According to DFT-HSE06, Al2S3 (#167) has a magnetic moment per atom of 0.00 μ_B/atom.